DFT results

Compound & Theory & Energy of the first level measured from the valence-band edge [eV] & Depth of the last level below the bottom of the conduction band [eV] & log10 of the current density in the dark [A/cm²] \\
\hline
tellurium–aluminum defect in 3-micron-thick silicon with a doping level of 1.5e15/cm³ & VASP (PBE, full mesh) & 0.866 & 0.288 & -20.0 \\
tellurium–gallium defect in 4-micron-thick silicon with a doping level of 1e15/cm³ & VASP (PBE, one k-point) & 0.836 & 0.318 & -19.6 \\